Simulation summary

Calculations on N on O's site with added F near the interface of amorphous Al2O3 on amorphous InGaZnO4 (6.5 Å into the amorphous InGaZnO4 from interface 1) with HSE (remark: one site in one model; its depth differs with its charge) yield a net magnetic moment (spin only) in charge state +4 of 0.00 μB.

With HSE06-D3(BJ) on r²SCAN+rVV10 geometries, we obtain for atomic hydrogen (one atom) on free-standing perfect graphene (at its landing spot on the sheet) a magnetic moment from the integrated net spin density of 1 μB.

Calculations on a Si dangling bond (backed by three O) with added H near the interface of SiO2 on Si(001) (model 4) (within non-crystalline SiO₂, 3.8 Å from interface no. 1) with HSE (remark: one site in one model) yield a net magnetic moment (spin only) in charge state 0 of 0.00 μB.

Calculations on an N vacancy near the interface of Al2O3 on GaN(0001) (1.5 Å into the GaN from interface 1, the Ga face, (0001), of GaN against Al2O3, at a site bonded to 4 Ga) with HSE (remark: one site in one model) yield a net magnetic moment (spin only) in charge state -2 of 1 μB, a shortest distance between Ga atoms on opposite sides of the vacancy, charge state -2 of 2.65 angstrom and a Hirshfeld spin population of the most spin-polarized atom, Ga, charge state -2 of 0.15 μB.

Calculations on a Si vacancy with added H near the interface of HfO2/SiO2 on Si0.75Ge0.25(001) strained to Si (3.1 Å into Si₀.₇₅Ge₀.₂₅ from interface 1 (top (001) face of Si₀.₇₅Ge₀.₂₅, in contact with SiO₂)) with HSE (remark: one site in one model) yield a net magnetic moment (spin only) in charge state -1 of 0.00 μB, a H–Si bond length, the shortest bond of the H atom, in charge state -1 of 1.491 angstrom and a net atomic charge on the H atom from IAO population analysis, charge state -1 of -0.08 e.

With HSE, we obtain for interstitial H atom in the vicinity of the a-SiO₂/a-InGaZnO₄ interface (depth of 1.9 Å in amorphous InGaZnO₄ from interface 2, 1 O neighbor(s) in charge state +1, 1 Zn neighbor(s) in charge state -1) (remark: one site in one model) a net magnetic moment (spin only) in charge state +1 of 0.00 μB, a H–O bond length, the shortest bond of the H atom, in charge state +1 of 0.992 angstrom and a net atomic charge on the H atom from IAO population analysis, charge state +1 of 0.37 e.

With HSE, we obtain for an O vacancy with 2 N in place of 2 O beside it near the interface of amorphous Al2O3 on bixbyite In2O3(001) (0.0 Å past interface 1 into the bixbyite In₂O₃) (remark: one site in one model) a net magnetic moment (spin only) in charge state +4 of 0.00 μB.

With rev-vdW-DF2 on r²SCAN+rVV10 geometries, we obtain for a lone Br atom on a substrate-free monolayer of hexagonal BN with one vacant N site (at the permeation transition state, relaxed defect with two inequivalent sides, one labeled upper) a magnetic moment from the integrated net spin density of 0.00 μB, a size of the largest atomic moment that opposes the main one (in its PAW sphere) of 0.33 μB and a size of the largest atomic moment (in its PAW sphere) of 0.33 μB.

Calculations on an O vacancy near the interface of HfO2/SiO2 on Si(110) (0.6 Å into the amorphous SiO2 from interface 2, the first interface of SiO2 with HfO2, at a site bonded to 2 Hf + 1 Si) with HSE (remark: one site in one model) yield a net magnetic moment (spin only) in charge state +2 of 0.00 μB and a shortest distance between neighboring atoms across the vacancy, Si-Hf, charge state +2 of 3.51 angstrom.

With r²SCAN, we obtain for an extra aluminum atom in amorphous SiOₓ where x = 1.75 (charge q = 0, average of all cells) (remark: the glass is a bond-switching model) a net spin moment at the migration saddle point of 1 μB, a closest-atom distance from Al in the transition-state configuration for migration of 1.88 angstrom and a strain energy of the glass at the transition state of migration of 3.90 eV.

With HSE, we obtain for a •N≡Al3 center near the interface of Al₂O₃ on Al₀.₂₅Ga₀.₇₅N(0001) (interface 2 (Al₂O₃ on N-polar Al₀.₂₅Ga₀.₇₅N(000-1)), 1.3 Å into the Al₀.₂₅Ga₀.₇₅N) (remark: one site in one model) a net magnetic moment (spin only) in charge state +1 of 2 μB, a N–Al bond length, the shortest bond of the N atom, in charge state +1 of 1.885 angstrom, a net atomic charge on the N atom from IAO population analysis, charge state +1 of -0.73 e and a Hirshfeld spin population of the most spin-polarized atom, N, charge state +1 of 0.72 μB.

With HSE, we obtain for interstitial H atom in the vicinity of the a-HfO₂/a-InGaZnO₄ interface (1.0 Å from interface 2 in a-InGaZnO₄, bonded to 1 O for q = +1 and to 1 Hf + 1 In for q = -1) (remark: one site in one model) a net magnetic moment (spin only) in charge state +1 of 0.00 μB, a H–O bond length, the shortest bond of the H atom, in charge state +1 of 0.965 angstrom and a net atomic charge on the H atom from IAO population analysis, charge state +1 of 0.33 e.

Calculations on N-site Y substitutional in a freestanding hexagonal BN sheet with HSE (remark: the same atoms are lower as another defect; such sites, shapes and spins missed their lab check) yield a total spin magnetisation (q = +2) of 0.0 μB, an Y–B bond length to the nearest neighbor (q = +2) of 2.26 angstrom, a Bader net charge on yttrium in charge state +2 of 1.69 e, a total spin magnetisation (q = +1) of 1 μB, an Y–B bond length to the nearest neighbor (q = +1) of 2.31 angstrom and a Bader net charge on yttrium in charge state +1 of 1.59 e.

With HSE, we obtain for Si substituting for Se in free-standing monolayer 2H-WSe₂ (remark: such sites, shapes and spins missed their lab check) a total spin magnetisation (q = 0) of 0.0 μB, a Si–W bond length to the nearest neighbor (q = 0) of 2.38 angstrom, a Bader net charge on silicon in charge state 0 of 0.40 e, a total spin magnetisation (q = -1) of 1 μB, a Si–W bond length to the nearest neighbor (q = -1) of 2.46 angstrom and a Bader net charge on silicon in charge state -1 of 0.15 e.

Calculations on Si_2O≡Si dangling bond near the Si(001)/HfO₂ interface (at a depth of 0.6 Å in Si, measured from interface 2 between its lower (001) face and HfO₂) with HSE (remark: one site in one model) yield a net magnetic moment (spin only) in charge state +1 of 0.00 μB, a Si–O bond length, the shortest bond of the Si atom, in charge state +1 of 1.592 angstrom and a net atomic charge on the Si atom from IAO population analysis, charge state +1 of 0.83 e.

With HSE, we obtain for H_i in the interfacial region of Si₃N₄ on Si(001) (bonded to 1 Si (charge +1) or 1 Si (charge -1), 2.1 Å into Si from interface 1) (remark: one site in one model) a net magnetic moment (spin only) in charge state 0 of 1 μB, a H–Si bond length, the shortest bond of the H atom, in charge state 0 of 1.53 angstrom, a net atomic charge on the H atom from IAO population analysis, charge state 0 of -0.08 e and a Hirshfeld spin population of the most spin-polarized atom, Si, charge state 0 of 0.43 μB.